Calculated properties

With PET-MAD-S 1.6 (machine-learned potential), we obtain for LiMgRh2Zn2 (space group P1) a polycrystalline shear modulus in the Voigt-Reuss-Hill approximation of 45.21 GPa, a VRH-averaged elastic modulus E of 118.9 GPa, a largest normal-mode wavenumber at the simulation cell's Brillouin-zone center of 418.5 1/cm, a formation energy referenced to the Amm2 phases of MgRhZn and LiRhZn of 5.802 meV per atom, a Poisson's ratio (Voigt–Reuss–Hill average) of 0.315 and an isotropic aggregate V<sub>P</sub> of 4.767 km s⁻¹.

Calculations on a film, in (001) orientation, of PtPd<sub>8</sub>Sn<sub>2</sub> (ca. 12 Å thick, in the ordered crystal's own setting, outermost Pd sites occupied by Au) with HSE06 yield a WF of 4.69 eV.

Calculations on a (1 0 0) slab of Sc<sub>4</sub>SiPS<sub>2</sub> (space group I-4m2) (t<sub>film</sub> = 7.9 Å) with PBEsol (remark: doubtful) yield a density of states within about 0.2 eV of the Fermi energy of 0.311 states/eV per atom.

Calculations on Ca<sub>6</sub>HfSe<sub>2</sub>S<sub>6</sub> (space group Fm-3m) with r2SCAN yield a conduction-band effective mass of 0.57 m_e.

With PBEsol, we obtain for a Zn substitutional on Si (Zn<sub>Si</sub>) in Ir<sub>3</sub>Si (space group I4/mcm) (substituted fraction x = 1/8) an energy of substitution of 2.29 eV.

With r2SCAN+D3(BJ), we obtain for a nanosheet of h-ditungsten trinitride (number of layers: 3) a cleavage energy E<sub>cl</sub> of 0.63 J/m2.

Calculations on the (001) surface of Ti6AuGa5 (space group Immm) (17.7 Å film) with LDA (remark: doubtful: it includes the strain energy of another functional's geometry) yield a surface energy of 1.92 J/m2.

Calculations on a Zr substitutional on Y (Zr<sub>Y</sub>) (next to 3 As and 3 Te) in Y<sub>3</sub>AsTe<sub>2</sub> (space group P-3m1) (substituted fraction x = 1/12) with TM yield a density of states within about 0.4 eV of the Fermi energy of 0.526 states/eV per atom.

Calculations on Ti2Co (space group I4/mmm) with LDA yield a density of states within about 0.2 eV of the Fermi energy of 0.935 states/eV per atom, an average v<sub>F</sub> of 2.595 10⁵ m/s and a largest on-site spin moment of 0.000 μ_B.

With HSE06, we obtain for the neutral K self-interstitial (K<sub>i</sub>) in KAgRuF<sub>6</sub> (space group P312) (27-atom supercell) (remark: doubtful) a computed width of the largest electronic gap close to E<sub>F</sub> of 1.543 eV.

With PBEsol, we obtain for the (100) surface of CdHg4S2Se3 (space group I-4m2) (8.5 Å film) an E<sub>vac</sub> − E<sub>VBM</sub> of 5.38 eV.

Calculations on a neutral W vacancy (V<sub>W</sub>) in Nb<sub>4</sub>W<sub>2</sub>RuCu (space group R-3m) (32-atom cell, chemical potentials of the pure elements) with BEEF-vdW (remark: doubtful: it includes the strain energy of another functional's geometry) yield a defect formation energy of 1.33 eV.

With HSE06, we obtain for a neutral Nb-on-Mo antisite in Ta6NbMo (space group Cmmm) (32-atom cell, from the pure elements) (remark: doubtful: it includes the strain energy of another functional's geometry) a defect formation energy of 0.26 eV.

Calculations on the (101) surface of PdSe (space group P42/mmc) (12.7 Å film) with r2SCAN yield a density of states within about 0.2 eV of the Fermi energy of 0.151 states/eV per atom.

With MACE-MPA-0+D3(BJ) (machine-learned potential), we obtain for ScBi<sub>2</sub>InO<sub>6</sub> (space group R3) a polycrystalline shear modulus in the Voigt-Reuss-Hill approximation of 41.87 GPa, a VRH-averaged elastic modulus E of 111.1 GPa, an elastic constant C<sub>11</sub> of 189.5 GPa, an elastic constant C<sub>12</sub> of 113.3 GPa, an elastic constant C<sub>13</sub> of 61.40 GPa and an elastic constant C<sub>33</sub> of 142.0 GPa.

Calculations on InGa<sub>2</sub>Al<sub>2</sub>B<sub>3</sub>P<sub>8</sub> (space group P2) with r2SCAN yield a conduction-band effective mass of 0.49 m_e.

With optB86b-vdW, we obtain for a neutral W vacancy (V<sub>W</sub>) in Ta<sub>2</sub>WMo (space group Fm-3m) (32-atom supercell) a density of states within about 0.4 eV of the Fermi energy of 0.790 states/eV per atom.

With HSE06, we obtain for a (100)-oriented F3Li2Rb surface (space group Immm, orthorhombic) (3.8 Å thick) an avg. NN distance r<sub>NN</sub> of 1.964 Å, an extent of the slab's atomic coordinates along the surface normal of 2.170 Å and a minimum interatomic distance of 1.785 Å.

With HSE06, we obtain for the neutral Ti self-interstitial (Ti<sub>i</sub>) in HfTi<sub>3</sub>O<sub>8</sub> (space group Cm) (36-atom supercell) a computed width of the largest electronic gap close to E<sub>F</sub> of 3.146 eV and a computed energy separation between the highest filled and lowest empty states of 0.876 eV.

With PET-OMat-S (machine-learned potential), we obtain for Zr<sub>2</sub>Ag<sub>3</sub> (space group P4/nmm) (remark: without LO-TO splitting) a top zone-centre optical mode of 214 1/cm.

Calculations on an Au substitutional on Mg (Au<sub>Mg</sub>) in Mg<sub>2</sub>AgInSe<sub>4</sub> (space group I-42m) (doped with 10% gold) with r2SCAN yield a lattice constant a of 6.104 Å, a cell parameter along the c axis of 11.64 Å, an average nearest-neighbor distance at the 4-coordinate dopant site of 2.590 Å and a change in average atomic volume of -0.156 %.

With PBEsol, we obtain for Ca<sub>9</sub>Mg<sub>9</sub>Pd<sub>16</sub>Au<sub>2</sub>Si<sub>18</sub> (space group C2/m) (pair in the far arrangement) (remark: doubtful) a pairwise interaction energy ΔE<sub>int</sub> (positive = repulsive) of -0.010 eV.

With PET-OMat-S (machine-learned potential), we obtain for a neutral Hg-on-Cd antisite (site 2 of 2) in Cd2HgS3 (space group P3m1) (24-atom cell, from the pure elements) a defect formation energy of 1.05 eV.

With PBEsol, we obtain for a neutral Cd vacancy (V<sub>Cd</sub>) (site 3 of 6) in Cd<sub>6</sub>S<sub>5</sub>Se (space group Cm) (36-atom cell, chemical potentials of the pure elements) (remark: doubtful) a defect formation energy of 3.83 eV.